Calculated properties

crystal & space group & method & electron–phonon mass-enhancement parameter λ & partial λ of the lowest three phonon branches relative to λ_tot [%] & superconducting T_c without 4f moments [K] & superconducting transition temperature from an anisotropic calculation without 4f moments [K] & Sommerfeld constant γ including the electron-phonon factor (1 + λ) [mJ/(K² mol of formula units)] & density of states at the Fermi level for both spins [per eV per atom] \\
\hline
CdErNi4 & F-43m, #216 & r²SCAN & 0.14 & 12 & 0.00 & 0.00 & 10 & 0.62 \\